DFT results

Task: estimate the PBEsol result for Cl substituting for Sc at the Σ3 (112)[1-10] symmetric tilt grain boundary in L12 Al3Sc (segregant areal density 0.61 nm^-2) (remark: not checked against measurements).
Answer: segregation energy from the same sort of site in bulk Al3Sc (negative if bound) at the most stable site -1.60 eV